Calculations on CrPtGa in Cm with r²SCAN yield a plasma frequency of 4.56 eV, a rms Fermi velocity of 6.05 ×10⁵ m/s, a resistivity times mean free path of 15.1 ×10⁻¹⁶ Ω m², a lowest plasma frequency of 3.61 eV, a highest plasma frequency of 5.46 eV and a resistivity times mean free path along best axis of 11.1 ×10⁻¹⁶ Ω m².
Calculations on Rh$_{2}$Zn$_{3}$ in P4/m with r²SCAN yield a plasma frequency of 4.38 eV, a rms Fermi velocity of 6.85 ×10⁵ m/s, a resistivity times mean free path of 19.0 ×10⁻¹⁶ Ω m², a lowest plasma frequency of 4.35 eV, a highest plasma frequency of 4.44 eV and a resistivity times mean free path along best axis of 18.2 ×10⁻¹⁶ Ω m².
With r²SCAN, we obtain for Ni$_{4}$RhCu$_{3}$ in P2/c a plasma frequency of 4.49 eV, a rms Fermi velocity of 3.17 ×10⁵ m/s, a resistivity times mean free path of 11.1 ×10⁻¹⁶ Ω m², a lowest plasma frequency of 4.35 eV, a highest plasma frequency of 4.73 eV and a resistivity times mean free path along best axis of 9.27 ×10⁻¹⁶ Ω m².
With r²SCAN, we obtain for La$_{2}$Pd$_{8}$P in Amm2 a plasma frequency of 2.95 eV, a rms Fermi velocity of 4.02 ×10⁵ m/s, a resistivity times mean free path of 24.3 ×10⁻¹⁶ Ω m², a lowest plasma frequency of 2.14 eV, a highest plasma frequency of 3.89 eV and a resistivity times mean free path along best axis of 14.2 ×10⁻¹⁶ Ω m².
With r²SCAN, we obtain for Sr2Au3ZnIn4 in P-4m2 a plasma frequency of 5.46 eV, a rms Fermi velocity of 8.09 ×10⁵ m/s, a resistivity times mean free path of 13.7 ×10⁻¹⁶ Ω m², a lowest plasma frequency of 4.89 eV, a highest plasma frequency of 5.73 eV and a resistivity times mean free path along best axis of 11.9 ×10⁻¹⁶ Ω m².
With r²SCAN, we obtain for Ca2ScRh7P3 in I-4m2 a plasma frequency of 3.21 eV, a rms Fermi velocity of 3.58 ×10⁵ m/s, a resistivity times mean free path of 18.5 ×10⁻¹⁶ Ω m², a lowest plasma frequency of 1.84 eV, a highest plasma frequency of 3.71 eV and a resistivity times mean free path along best axis of 13.9 ×10⁻¹⁶ Ω m².
With r²SCAN, we obtain for UAu$_{2}$ in P6/mmm a plasma frequency of 2.80 eV, a rms Fermi velocity of 4.04 ×10⁵ m/s, a resistivity times mean free path of 30.7 ×10⁻¹⁶ Ω m², a lowest plasma frequency of 2.39 eV, a highest plasma frequency of 3.47 eV and a resistivity times mean free path along best axis of 20.4 ×10⁻¹⁶ Ω m².
Calculations on CsBa2Mn2H11 in I4/mmm with r²SCAN yield a plasma frequency of 0.71 eV, a rms Fermi velocity of 2.05 ×10⁵ m/s, a resistivity times mean free path of 212 ×10⁻¹⁶ Ω m², a lowest plasma frequency of 0.68 eV, a highest plasma frequency of 0.73 eV and a resistivity times mean free path along best axis of 199 ×10⁻¹⁶ Ω m².
Calculations on CrMn$_{2}$C in P2$_{1}$/m with r²SCAN yield a plasma frequency of 1.42 eV, a rms Fermi velocity of 1.65 ×10⁵ m/s, a resistivity times mean free path of 43.6 ×10⁻¹⁶ Ω m², a lowest plasma frequency of 1.28 eV, a highest plasma frequency of 1.65 eV and a resistivity times mean free path along best axis of 32.9 ×10⁻¹⁶ Ω m².
Calculations on NiRuTe$_{4}$ in P2$_{1}$/c with r²SCAN yield a plasma frequency of 0.69 eV, a rms Fermi velocity of 2.16 ×10⁵ m/s, a resistivity times mean free path of 274 ×10⁻¹⁶ Ω m², a lowest plasma frequency of 0.69 eV, a highest plasma frequency of 0.71 eV and a resistivity times mean free path along best axis of 245 ×10⁻¹⁶ Ω m².
Calculations on CrS2 in P-3m1 with r²SCAN+rVV10 yield a plasma frequency of 3.55 eV, a rms Fermi velocity of 4.00 ×10⁵ m/s, a resistivity times mean free path of 16.1 ×10⁻¹⁶ Ω m², a lowest plasma frequency of 3.15 eV, a highest plasma frequency of 3.73 eV and a resistivity times mean free path along best axis of 14.6 ×10⁻¹⁶ Ω m².
With r²SCAN, we obtain for LaPdGe$_{3}$ in P2/m a plasma frequency of 3.71 eV, a rms Fermi velocity of 5.92 ×10⁵ m/s, a resistivity times mean free path of 23.0 ×10⁻¹⁶ Ω m², a lowest plasma frequency of 2.26 eV, a highest plasma frequency of 4.40 eV and a resistivity times mean free path along best axis of 17.4 ×10⁻¹⁶ Ω m².
Calculations on Ba$_{4}$SrAl$_{5}$Ge in P$\bar{6}$m2 with r²SCAN yield a plasma frequency of 2.18 eV, a rms Fermi velocity of 5.10 ×10⁵ m/s, a resistivity times mean free path of 56.7 ×10⁻¹⁶ Ω m², a lowest plasma frequency of 1.75 eV, a highest plasma frequency of 2.37 eV and a resistivity times mean free path along best axis of 49.5 ×10⁻¹⁶ Ω m².
With r²SCAN, we obtain for MnAl5 in Pmma a plasma frequency of 3.94 eV, a rms Fermi velocity of 4.95 ×10⁵ m/s, a resistivity times mean free path of 17.7 ×10⁻¹⁶ Ω m², a lowest plasma frequency of 2.51 eV, a highest plasma frequency of 5.64 eV and a resistivity times mean free path along best axis of 9.56 ×10⁻¹⁶ Ω m².
Calculations on CuAu$_{14}$Zn in Amm2 with r²SCAN yield a plasma frequency of 7.07 eV, a rms Fermi velocity of 11.0 ×10⁵ m/s, a resistivity times mean free path of 11.5 ×10⁻¹⁶ Ω m², a lowest plasma frequency of 6.27 eV, a highest plasma frequency of 7.68 eV and a resistivity times mean free path along best axis of 9.82 ×10⁻¹⁶ Ω m².
With r²SCAN+U, we obtain for SrLa$_{2}$Co$_{3}$O$_{9}$ in C2/c a plasma frequency of 0.54 eV, a rms Fermi velocity of 1.91 ×10⁵ m/s, a resistivity times mean free path of 351 ×10⁻¹⁶ Ω m², a lowest plasma frequency of 0.45 eV, a highest plasma frequency of 0.61 eV and a resistivity times mean free path along best axis of 274 ×10⁻¹⁶ Ω m².
With r²SCAN, we obtain for Zr$_{6}$RuIn in R$\bar{3}$ a plasma frequency of 2.98 eV, a rms Fermi velocity of 2.68 ×10⁵ m/s, a resistivity times mean free path of 16.3 ×10⁻¹⁶ Ω m², a lowest plasma frequency of 2.52 eV, a highest plasma frequency of 3.18 eV and a resistivity times mean free path along best axis of 14.7 ×10⁻¹⁶ Ω m².
With r²SCAN, we obtain for TiTa3Mn4 in P4/mmm a plasma frequency of 4.66 eV, a rms Fermi velocity of 4.62 ×10⁵ m/s, a resistivity times mean free path of 12.8 ×10⁻¹⁶ Ω m², a lowest plasma frequency of 4.47 eV, a highest plasma frequency of 4.75 eV and a resistivity times mean free path along best axis of 12.4 ×10⁻¹⁶ Ω m².
Calculations on Sr$_{2}$MgSn in Fm$\bar{3}$m with r²SCAN yield a plasma frequency of 2.19 eV, a rms Fermi velocity of 4.55 ×10⁵ m/s and a resistivity times mean free path of 55.1 ×10⁻¹⁶ Ω m².
Calculations on Ba$_{8}$IrPdPt$_{2}$ in Cmmm with r²SCAN yield a plasma frequency of 1.91 eV, a rms Fermi velocity of 3.86 ×10⁵ m/s, a resistivity times mean free path of 54.5 ×10⁻¹⁶ Ω m², a lowest plasma frequency of 1.90 eV, a highest plasma frequency of 1.92 eV and a resistivity times mean free path along best axis of 50.6 ×10⁻¹⁶ Ω m².
Calculations on Y$_{2}$MgIr$_{2}$ in Immm with r²SCAN yield a plasma frequency of 3.61 eV, a rms Fermi velocity of 4.75 ×10⁵ m/s, a resistivity times mean free path of 19.0 ×10⁻¹⁶ Ω m², a lowest plasma frequency of 3.06 eV, a highest plasma frequency of 4.10 eV and a resistivity times mean free path along best axis of 14.4 ×10⁻¹⁶ Ω m².
Calculations on LuFeB4 in Pbam with r²SCAN yield a plasma frequency of 2.25 eV, a rms Fermi velocity of 3.10 ×10⁵ m/s, a resistivity times mean free path of 31.5 ×10⁻¹⁶ Ω m², a lowest plasma frequency of 1.77 eV, a highest plasma frequency of 2.50 eV and a resistivity times mean free path along best axis of 26.0 ×10⁻¹⁶ Ω m².
With r²SCAN, we obtain for Pt2P in Cmc21 a plasma frequency of 3.05 eV, a rms Fermi velocity of 4.68 ×10⁵ m/s, a resistivity times mean free path of 26.7 ×10⁻¹⁶ Ω m², a lowest plasma frequency of 2.42 eV, a highest plasma frequency of 3.79 eV and a resistivity times mean free path along best axis of 18.1 ×10⁻¹⁶ Ω m².
Calculations on BaLaAu$_{10}$ in Pmmm with r²SCAN yield a plasma frequency of 4.72 eV, a rms Fermi velocity of 6.03 ×10⁵ m/s, a resistivity times mean free path of 15.2 ×10⁻¹⁶ Ω m², a lowest plasma frequency of 3.42 eV, a highest plasma frequency of 6.55 eV and a resistivity times mean free path along best axis of 9.17 ×10⁻¹⁶ Ω m².
Calculations on RuTa$_{3}$S$_{6}$ in P6$_{3}$22 with r²SCAN yield a plasma frequency of 1.89 eV, a rms Fermi velocity of 2.53 ×10⁵ m/s, a resistivity times mean free path of 37.3 ×10⁻¹⁶ Ω m², a lowest plasma frequency of 1.44 eV, a highest plasma frequency of 2.57 eV and a resistivity times mean free path along best axis of 23.1 ×10⁻¹⁶ Ω m².
Calculations on LaSc$_{2}$MgPt$_{2}$ in P$\bar{3}$m1 with r²SCAN yield a plasma frequency of 3.41 eV, a rms Fermi velocity of 3.61 ×10⁵ m/s, a resistivity times mean free path of 16.4 ×10⁻¹⁶ Ω m², a lowest plasma frequency of 3.31 eV, a highest plasma frequency of 3.59 eV and a resistivity times mean free path along best axis of 13.4 ×10⁻¹⁶ Ω m².
Calculations on SrMo$_{6}$Se$_{4}$S$_{4}$ in P1 with r²SCAN yield a plasma frequency of 0.56 eV, a rms Fermi velocity of 1.38 ×10⁵ m/s, a resistivity times mean free path of 236 ×10⁻¹⁶ Ω m², a lowest plasma frequency of 0.43 eV, a highest plasma frequency of 0.72 eV and a resistivity times mean free path along best axis of 156 ×10⁻¹⁶ Ω m².
With r²SCAN, we obtain for Hf$_{3}$NbC$_{2}$As$_{2}$ in P3m1 a plasma frequency of 3.37 eV, a rms Fermi velocity of 3.93 ×10⁵ m/s, a resistivity times mean free path of 18.0 ×10⁻¹⁶ Ω m², a lowest plasma frequency of 2.76 eV, a highest plasma frequency of 3.64 eV and a resistivity times mean free path along best axis of 15.6 ×10⁻¹⁶ Ω m².
With r²SCAN, we obtain for AgSb$_{3}$S$_{6}$ in P2$_{1}$/m a plasma frequency of 1.56 eV, a rms Fermi velocity of 2.25 ×10⁵ m/s, a resistivity times mean free path of 50.4 ×10⁻¹⁶ Ω m², a lowest plasma frequency of 0.90 eV, a highest plasma frequency of 2.29 eV and a resistivity times mean free path along best axis of 23.5 ×10⁻¹⁶ Ω m².
Calculations on Ba$_{2}$Pd$_{6}$AlSn in C2/m with r²SCAN yield a plasma frequency of 3.01 eV, a rms Fermi velocity of 4.69 ×10⁵ m/s, a resistivity times mean free path of 28.2 ×10⁻¹⁶ Ω m², a lowest plasma frequency of 2.52 eV, a highest plasma frequency of 3.36 eV and a resistivity times mean free path along best axis of 23.3 ×10⁻¹⁶ Ω m².
With r²SCAN, we obtain for Sr2Au5Al3 in Ibam a plasma frequency of 3.88 eV, a rms Fermi velocity of 5.79 ×10⁵ m/s, a resistivity times mean free path of 20.5 ×10⁻¹⁶ Ω m², a lowest plasma frequency of 3.53 eV, a highest plasma frequency of 4.32 eV and a resistivity times mean free path along best axis of 16.4 ×10⁻¹⁶ Ω m².
Calculations on Ag$_{3}$MnBr$_{2}$F$_{6}$ in C2/m with r²SCAN+U yield a plasma frequency of 1.37 eV, a rms Fermi velocity of 1.59 ×10⁵ m/s, a resistivity times mean free path of 45.3 ×10⁻¹⁶ Ω m², a lowest plasma frequency of 0.88 eV, a highest plasma frequency of 1.66 eV and a resistivity times mean free path along best axis of 32.3 ×10⁻¹⁶ Ω m².